Formula; Space group; Theory; Surface energy σ [J/m2]
Rh₂BaSb₂(103) slab; I4/mmm; r2SCAN+rVV10; 0.80